Computed values

erbium lead sulfide (ErPb₇S₈) [I4/mmm, tetragonal] (dopants far apart) was studied in MACE-MPA-0 (machine-learned potential), where its defect pairing energy (negative when pairing is favourable) equals 0.769 eV.

Within HSE06, La3Y6In9Bi2Te16 [P1] (close pair) (remark: doubtful: it includes the strain energy of another functional's geometry) is found to have a defect pairing energy (negative when pairing is favourable) of 0.035 eV.

Within SevenNet-0 (machine-learned potential), CoMg₇Ge₆O₂₁ [P1, triclinic] (dopants far apart) is found to have a defect pairing energy (negative when pairing is favourable) of 0.612 eV.

Ba6Au3Cu9Zn2As10 [P2] (far pair) was studied in PET-MAD-S 1.6 (machine-learned potential), where its defect pairing energy (negative when pairing is favourable) equals 0.716 eV.

cadmium tin selenide (Cd₉SnSe₈) [R3m, rhombohedral] (dopants far apart) was studied in CHGNet 0.3.0 (machine-learned potential), where its defect pairing energy (negative when pairing is favourable) equals 0.014 eV.

Within rev-vdW-DF2+U, barium strontium titanium oxide (BaSr₅TiO₈) [Immm, orthorhombic] (dopants far apart) (remark: doubtful: it includes the strain energy of another functional's geometry) is found to have a defect pairing energy (negative when pairing is favourable) of -0.051 eV.

Within r²SCAN, Mn6Co6WGe5 [P-62m] (middle pair) (remark: doubtful: it includes the strain energy of another functional's geometry) is found to have a defect pairing energy (negative when pairing is favourable) of 0.044 eV.

the Pd-Pt-Al compound Pd₉PtAl₄ [P1, triclinic] (intermediate pair configuration) was studied in PBEsol (remark: doubtful: the reference from which the result counts may be unsound), where its defect pairing energy (negative when pairing is favourable) equals 0.004 eV.

Within r²SCAN+D3(BJ), Se₁₈S₈I [P1, triclinic] (dopants far apart) (remark: doubtful) is found to have a defect pairing energy (negative when pairing is favourable) of -0.250 eV.

the Ir-Nb-Sn compound Ir₄NbSn₇ [Immm, orthorhombic] (near configuration) was studied in AM05 (remark: doubtful: it includes the strain energy of another functional's geometry), where its defect pairing energy (negative when pairing is favourable) equals 0.176 eV.

Within HSE06, magnesium copper silicide (Mg₇CuSi₄) [P1̄, triclinic] (near configuration) (remark: doubtful: it includes the strain energy of another functional's geometry) is found to have a defect pairing energy (negative when pairing is favourable) of -0.066 eV.

Rh₄BaSO₇ [Cm, monoclinic] (intermediate pair configuration) was studied in HSE06 (remark: doubtful: it includes the strain energy of another functional's geometry), where its defect pairing energy (negative when pairing is favourable) equals 0.268 eV.

Within CHGNet 0.3.0 (machine-learned potential), Ta2Fe7NiRh2 [Pm] (far pair) is found to have a defect pairing energy (negative when pairing is favourable) of -0.010 eV.

Within rVV10, cobalt sulfide (Co₂S₂₅) [P1, triclinic] (dopants far apart) (remark: doubtful: the cell, or its vacuum, may be too small for this result) is found to have a defect pairing energy (negative when pairing is favourable) of -1.008 eV.

Within HSE06+D3(BJ), Mo₂TiWSe₇S [P1, triclinic] (near configuration) (remark: doubtful: it includes the strain energy of another functional's geometry) is found to have a defect pairing energy (negative when pairing is favourable) of 0.025 eV.

Within HSEsol, Pd4Al7Co [Amm2] (middle pair) (remark: doubtful: it includes the strain energy of another functional's geometry) is found to have a defect pairing energy (negative when pairing is favourable) of -0.066 eV.